Computed values

Q: What does r²SCAN+rVV10 give for the ligand transfer O* + NbF5 → O-NbF4* + F*, which hands F to a top Mg atom (originally bonded to 5 O) on bare MgO(100) surface (1.41 nm² cell) (remark: the saddle may be that of another motion)?
A: The interatomic F-Mg distance in the activated complex (bond made by the reaction) is 1.86 Å, the interatomic Nb-O distance in the activated complex (bond made by the reaction) is 1.95 Å, the niobium-fluorine distance in the transition-state geometry, for the bond that breaks is 4.08 Å and the lower bound on the magnitude of the transition-state imaginary frequency is 113 cm⁻¹.